Computed values

amorphous Ga-Zn mixed oxide with a molar Ga-to-Zn ratio of 2:1, Ga atom (with a share of the trapped electrons; neighbours O at 1.87, 1.92 and 1.98 Å; nearest metal Ga at 2.56 Å; 1.45 Å from the defect) at an O vacancy (charge 0; the missing O was bonded to 2 Ga and 1 Zn; nearest metals Ga at 1.4 Å, Ga at 1.6 Å, Zn at 2.4 Å, Ga at 3.1 Å and Ga at 3.3 Å) by r2SCAN (remark: not checked against measurements; a learned potential made the glass; with the core hole its sign may differ) → initial-state Ga 1s binding-energy shift (relative to its element's mean in the defect-free film) 0.32 eV, initial-state Ga 1s binding-energy shift (relative to the same atom without the defect) 0.12 eV
amorphous In-Ga mixed oxide with a molar In-to-Ga ratio of 2:1, Ga atom (bonded to 5 O; 3.31 Å from the defect) at interstitial H (charge +1; as a hydroxyl; nearest metals In at 2.5 Å, In at 2.6 Å, In at 2.8 Å, Ga at 2.9 Å and In at 3.0 Å) by r2SCAN (remark: not checked against measurements; a learned potential made the glass; includes a lasting rearrangement of the glass; without the cell's charged background, about 0.2 eV higher per unit of positive charge; with the core hole its sign may differ) → initial-state Ga 1s binding-energy shift (relative to its element's mean in the defect-free film) -0.03 eV, initial-state Ga 1s binding-energy shift (relative to the same atom without the defect) -0.03 eV
amorphous form of Ga₂O₃, Ga atom (neighbours O at 1.83, 1.86 and 1.87 Å; H at 1.63 Å; nearest metal Ga at 3.09 Å; 1.63 Å from the defect) at interstitial H (charge -1; as H on metal; nearest metals Ga at 1.6 Å, Ga at 1.8 Å, Ga at 3.3 Å, Ga at 3.3 Å and Ga at 3.4 Å) by r2SCAN (remark: not checked against measurements; a learned potential made the glass; usually not the lowest form at this charge; without the cell's charged background, about 0.2 eV higher per unit of positive charge; with the core hole its sign may differ) → initial-state Ga 1s binding-energy shift (relative to its element's mean in the defect-free film) 0.21 eV, initial-state Ga 1s binding-energy shift (relative to the same atom without the defect) 0.24 eV
amorphous In-Ga mixed oxide with a molar In-to-Ga ratio of 1:2, Ga atom (bonded to 4 O; 3.84 Å from the defect) at an O vacancy holding one H (charge -1; as H on metal; the missing O was bonded to 1 In and 2 Ga; nearest metals Ga at 1.8 Å, In at 2.1 Å, Ga at 2.4 Å, In at 3.0 Å and Ga at 3.6 Å) by r2SCAN (remark: not checked against measurements; a learned potential made the glass; it may ionize in a larger cell; metals trap two of the electrons, and in HSE06 such forms are almost never as stable as charge +1; without the cell's charged background, about 0.2 eV higher per unit of positive charge; with the core hole its sign may differ) → initial-state Ga 1s binding-energy shift (relative to its element's mean in the defect-free film) -0.14 eV, initial-state Ga 1s binding-energy shift (relative to the same atom without the defect) -0.03 eV